At the r2SCAN meta-GGA level, V<sub>4</sub>Cr<sub>3</sub>Ru in Pmmm shows a volume of 12.5 Å³/atom.
According to r²SCAN+D3(BJ), ordered ScOCl<sub>0.5</sub>Br<sub>0.5</sub> in Pmm2 has a theoretical smallest direct gap of 3.932 eV.
According to HISS, ZrNb<sub>3</sub>V<sub>8</sub> in P3m1 has a density of states within about 0.4 eV of the Fermi level of 0.774 states/eV per atom.
According to PET-OMAD-S+D3(BJ) (machine-learned potential), platinum replacing rhodium (Pt<sub>Rh</sub>) in CuRhSiS<sub>4</sub> in Imma (1/4 substitution) has a substitution energy of 0.54 eV.